niobium monophosphide (space group I4$_1$md), cleavage along the (001) plane, NbAs-type lattice, fracture surfaces ending in Nb and P respectively, their top layers 1.91 Å apart in the bulk
functional: r2SCAN
density of broken bonds: 17.9 per nm²
longitudinal elastic stiffness along the plane's normal: 281 GPa